DFT results

Compound & Case & Theory & Remark & Result \\
\hline
a-SiO$_2$ slab with 4.1 surface OH per nm² & reaction [C2H3O2]* + Hf(OtBu)4 → OtBu* + [C2H3O2]Hf(OtBu)3 (Hf(OtBu)4 = tetrakis(tert-butoxo)hafnium) at a full inhibitor layer of acetic acid (bound by AcOH + OH* → C2H3O2* + H2O; 3.4 per nm²), less one molecule per cell,, 1.45 nm² cell & HSE06-D3(BJ)//r2SCAN+rVV10 & not checked against measurements; one patch of a glass that a learned potential made; the slab has a lower form & energy of the transition state with respect to the separated reactants 0.11 eV; activation barrier from the adsorbed state 1.19 eV; ΔE, separated reactants → adsorbed products -0.34 eV; overall reaction energy, separated reactants to separated products -0.51 eV \\
bare W(110) & reaction Mo(MeCp)(CO)2(NO) → O* + C8H7MoNO2* (Mo(MeCp)(CO)2(NO) = dicarbonyl(methylcyclopentadienyl)(nitrosyl)molybdenum) at a full inhibitor layer of bis(dimethylamino)dimethylsilane (bound by SiMe2(NMe2)2 → SiC4H12N* + C2H6N*; 1.3 per nm²), 1.48 nm² cell & rev-vdW-DF2//r2SCAN+rVV10 & not checked against measurements; an unconfirmed saddle; the inhibitors move aside, over an unknown barrier & energy of the transition state with respect to the separated reactants -0.32 eV \\
bare (0001) face of cobalt & reaction MoCl5 → MoCl5* (between the inhibitors) at a full inhibitor layer of acetic acid (bound by AcOH → C2H3O2* + ½ H2; 6.8 per nm²), less one molecule per cell,, 1.47 nm² cell & r2SCAN+rVV10 & not checked against measurements; the inhibitors move aside, over an unknown barrier; the top may be a constrained point on the way into the layer & energy of the transition state with respect to the separated reactants -1.67 eV \\
bare Ru(0001) & reaction HfCp(NMe2)3 → C11H22HfN3* + H* (by C-H scission; HfCp(NMe2)3 = (cyclopentadienyl)tris(dimethylamido)hafnium) at a full inhibitor layer of (dimethylamino)trimethylsilane (bound by SiMe3(NMe2) → SiC5H14N* + ½ H2; 1.9 per nm²), 1.57 nm² cell & r2SCAN+rVV10 & not checked against measurements; an unconfirmed saddle; the inhibitors move aside, over an unknown barrier & energy of the transition state with respect to the separated reactants 0.39 eV; activation barrier from the adsorbed state 0.64 eV; shift of the transition-state energy by the inhibitor, inhibited less uninhibited surface, each at its best site 3.44 eV \\
bare TiN(100) surface & reaction [C5H4N]* + MoO2Cl2 → Cl* + [C5H4N]MoO2Cl* at a full inhibitor layer of pyridine (bound by pyridine → C5H4N* + ½ H2; 4.5 per nm²), 1.78 nm² cell & r2SCAN+rVV10 & not checked against measurements; from a constrained structure, not a true saddle; the top may be a constrained point on the way into the layer & energy of the transition state with respect to the separated reactants 0.86 eV \\
a-Al$_2$O$_3$ slab with 7.2 surface OH per nm² & reaction OH* + BuCCH → C6H9* + H2O (BuCCH = 1-hexyne), 1.11 nm² cell & ωB97M-V//r2SCAN+rVV10 & r2SCAN+rVV10 missed its lab check on barriers; one patch of a glass that a learned potential made; the slab has a lower form & energy of the transition state with respect to the separated reactants 0.37 eV \\
Si$_{36}$N$_{22}$C$_{28}$H$_{54}$ model of a-SiCN:H at 39 at% H & reaction Si-CH3 + H2O → Si-OH + CH4 of one molecule with one Si-CH3 bond, at one 1.86 Å bond picked for a low transition state, with the attacked Si bonded to 3 N and 1 C, and the leaving C to 3 H and 1 Si at angles of 109°, 112° and 113° to the bond & r2SCAN on r2SCAN+rVV10 geometries & barely checked against measurements; the glass is a bond-switching model; probably about 0.2 eV too low, to judge by coupled cluster on molecules & E(TS) − E(free molecule) − E(empty glass) 1.65 eV; reaction barrier measured from the molecule's most stable state beside the bond 1.88 eV \\
amorphous Si$_3$N$_4$ surface with 4.3 NH$_2$ nm⁻² and 4.3 NH nm⁻² & reaction [C2H3O2]* + RuCp2 → C5H5* + [C2H3O2]Ru(C5H5) (RuCp2 = bis(cyclopentadienyl)ruthenium) at a full inhibitor layer of acetic acid (bound by AcOH + NH2* → C2H3O2* + NH3; 4.3 per nm²), 1.16 nm² cell & r2SCAN+rVV10 & not checked against measurements; from a constrained structure, not a true saddle; its edge-sharing tetrahedra may be unusually reactive; one patch of a glass that a learned potential made; the slab has a lower form & energy of the transition state with respect to the separated reactants 4.09 eV; activation barrier from the adsorbed state 4.86 eV \\
a-HfO$_2$ slab with 6.7 surface OH per nm² & reaction [C4H11O3P]* + Ru(tmm)(CO)3 → [C4H11O3P]Ru(tmm)(CO)2* + CO (Ru(tmm)(CO)3 = tricarbonyl(trimethylenemethane)ruthenium) at a full inhibitor layer of butylphosphonic acid (bound by BuPO3H2 + OH* → PC4H10O3* + H2O; 3.3 per nm²), 1.19 nm² cell & r2SCAN+rVV10 & not checked against measurements; one patch of a glass that a learned potential made & energy of the transition state with respect to the separated reactants 1.73 eV; activation barrier from the adsorbed state 2.32 eV; ΔE, separated reactants → adsorbed products 1.35 eV; overall reaction energy, separated reactants to separated products 1.49 eV \\
amorphous Ta2O5 with 4.7 OH per nm² & reaction MoF6 → MoF5* + F* (with one of the surface's O pulled off it and onto the Mo in the product's settled form), 1.27 nm² cell & r2SCAN+rVV10 & this method missed its lab check on barriers; one patch of a glass that a learned potential made; the slab has a lower form & energy of the transition state with respect to the separated reactants -1.03 eV \\
bare (111) face of copper & reaction Ru(tmm)(CO)3 → Ru(CO)3* + tmm* (Ru(tmm)(CO)3 = tricarbonyl(trimethylenemethane)ruthenium) at a full inhibitor layer of benzenethiol (bound by PhSH → C6H5S* + ½ H2; 5.4 per nm²), less one molecule per cell,, 1.48 nm² cell & rev-vdW-DF2//r2SCAN+rVV10 & not checked against measurements; a lower path may exist; includes a rearrangement of the surface; the inhibitors move aside, over an unknown barrier; the top may be a constrained point on the way into the layer & energy of the transition state with respect to the separated reactants 4.07 eV; shift of the transition-state energy by the inhibitor, inhibited less uninhibited surface, each at its best site 4.07 eV \\
a-TiO$_2$ slab with 4.1 surface OH per nm² & reaction O-H* + Ru(tmm)(CO)3 → O-Ru(CO)3(tmm·H)* (Ru(tmm)(CO)3 = tricarbonyl(trimethylenemethane)ruthenium) at a full inhibitor layer of aniline (bound by aniline + OH* → C6H6N* + H2O; 2.7 per nm²), less one molecule per cell,, 1.46 nm² cell & rev-vdW-DF2//r2SCAN+rVV10 & not checked against measurements; an unconfirmed saddle; one patch of a glass that a learned potential made & energy of the transition state with respect to the separated reactants 0.47 eV; activation barrier from the adsorbed state 1.11 eV; shift of the transition-state energy by the inhibitor, inhibited less uninhibited surface, each at its best site 0.11 eV \\